Simulation summary

Q: What does r2SCAN+U give for Mn2Si2O7 in No. 63?
A: The B/G is 2.48, the longitudinal wave velocity is 6.56 km s⁻¹, the speed of sound (transverse waves) is 3.36 km s⁻¹, the average sound speed v_avg is 3.76 km s⁻¹, the Debye characteristic temperature is 488 K and the minimum lattice thermal conductivity is 1.4 W/(m·K).

Q: What does DFT (r2SCAN) give for La5Co2 in No. 15 (remark: metallic, and in good metals electrons carry most of the heat)?
A: The B/G is 2.60, the longitudinal wave velocity is 2.85 km s⁻¹, the speed of sound (transverse waves) is 1.44 km s⁻¹, the average sound speed v_avg is 1.61 km s⁻¹, the Debye characteristic temperature is 157 K and the minimum lattice thermal conductivity is 0.34 W/(m·K).

Task: estimate the DFT (r2SCAN) result for TaMn2Pt3 in No. 123 (remark: metallic, and in good metals electrons carry most of the heat).
Answer: B/G 1.95, longitudinal wave velocity 4.61 km s⁻¹, speed of sound (transverse waves) 2.54 km s⁻¹, average sound speed v_avg 2.83 km s⁻¹, Debye characteristic temperature 341 K and minimum lattice thermal conductivity 0.88 W/(m·K)

Task: estimate the DFT (r2SCAN) result for BaIrSi3 in No. 107 (remark: metallic, and in good metals electrons carry most of the heat).
Answer: B/G 1.83, longitudinal wave velocity 5.07 km s⁻¹, speed of sound (transverse waves) 2.85 km s⁻¹, average sound speed v_avg 3.17 km s⁻¹, Debye characteristic temperature 351 K and minimum lattice thermal conductivity 0.83 W/(m·K)

Task: estimate the DFT (r2SCAN) result for Ag3AuS2 in No. 155.
Answer: B/G 9.60, longitudinal wave velocity 2.82 km s⁻¹, speed of sound (transverse waves) 0.85 km s⁻¹, average sound speed v_avg 0.97 km s⁻¹, Debye characteristic temperature 100 K and minimum lattice thermal conductivity 0.30 W/(m·K)

Q: What does DFT (r2SCAN) give for FeNi9Pt2 in No. 123 (remark: metallic, and in good metals electrons carry most of the heat)?
A: The B/G is 2.27, the longitudinal wave velocity is 5.47 km s⁻¹, the speed of sound (transverse waves) is 2.89 km s⁻¹, the average sound speed v_avg is 3.23 km s⁻¹, the Debye characteristic temperature is 425 K and the minimum lattice thermal conductivity is 1.2 W/(m·K).

Task: estimate the DFT (r2SCAN) result for La3CS2 in No. 70 (remark: metallic, and in good metals electrons carry most of the heat).
Answer: B/G 1.76, longitudinal wave velocity 5.22 km s⁻¹, speed of sound (transverse waves) 2.97 km s⁻¹, average sound speed v_avg 3.30 km s⁻¹, Debye characteristic temperature 340 K and minimum lattice thermal conductivity 0.74 W/(m·K)

Q: What does DFT (r2SCAN) give for YNb6Sn6 in No. 191 (remark: metallic, and in good metals electrons carry most of the heat)?
A: The B/G is 1.54, the longitudinal wave velocity is 5.37 km s⁻¹, the speed of sound (transverse waves) is 3.16 km s⁻¹, the average sound speed v_avg is 3.50 km s⁻¹, the Debye characteristic temperature is 376 K and the minimum lattice thermal conductivity is 0.84 W/(m·K).

Task: estimate the DFT (r2SCAN) result for Ba2Ag5Zn3 in No. 115 (remark: metallic, and in good metals electrons carry most of the heat).
Answer: B/G 3.72, longitudinal wave velocity 3.14 km s⁻¹, speed of sound (transverse waves) 1.40 km s⁻¹, average sound speed v_avg 1.58 km s⁻¹, Debye characteristic temperature 164 K and minimum lattice thermal conductivity 0.40 W/(m·K)

Q: What does DFT (r2SCAN) give for PbSO3 (lead sulphite) in No. 62?
A: The B/G is 2.54, the longitudinal wave velocity is 3.74 km s⁻¹, the speed of sound (transverse waves) is 1.90 km s⁻¹, the average sound speed v_avg is 2.13 km s⁻¹, the Debye characteristic temperature is 258 K and the minimum lattice thermal conductivity is 0.70 W/(m·K).

Q: What does r2SCAN+rVV10 give for C10H14N2O8P2Zn2 in No. 14?
A: The B/G is 2.98, the longitudinal wave velocity is 3.98 km s⁻¹, the speed of sound (transverse waves) is 1.91 km s⁻¹, the average sound speed v_avg is 2.15 km s⁻¹, the Debye characteristic temperature is 296 K and the minimum lattice thermal conductivity is 0.92 W/(m·K).

Q: What does DFT (r2SCAN) give for Ta2W in No. 12 (remark: metallic, and in good metals electrons carry most of the heat)?
A: The B/G is 3.30, the longitudinal wave velocity is 4.33 km s⁻¹, the speed of sound (transverse waves) is 2.01 km s⁻¹, the average sound speed v_avg is 2.26 km s⁻¹, the Debye characteristic temperature is 261 K and the minimum lattice thermal conductivity is 0.70 W/(m·K).